Simulation summary

Crystal & Space group & Case & Theory & Result \\
\hline
hexagonal Mg₄ZnNi₃O₈ & P-6m2 & - & PBEsol & near-Fermi-level density of states (DOS, window half-width ≈ 0.4 eV) 0.462 states/eV per atom; spin polarization around the Fermi energy -19.93 %; maximum site-projected spin moment 0.606 μ_B \\
tetragonal La₂YNi & P4mm & point defect Pt_Ni, substituted fraction x = 1/8 & r2SCAN+rVV10 & near-Fermi-level density of states (DOS, window half-width ≈ 0.4 eV) 1.133 states/eV per atom \\
monoclinic Pt₇PdGe₃Si₅ & Pm & neutral point defect Vac_Ge (next to 2 Ge, 2 Pd and 4 Pt), supercell size: 32 atoms & rev-vdW-DF2 & near-Fermi-level density of states (DOS, window half-width ≈ 0.4 eV) 0.253 states/eV per atom \\
hexagonal ScZrSnC & P-6m2 & - & HISS & near-Fermi-level density of states (DOS, window half-width ≈ 0.4 eV) 0.285 states/eV per atom \\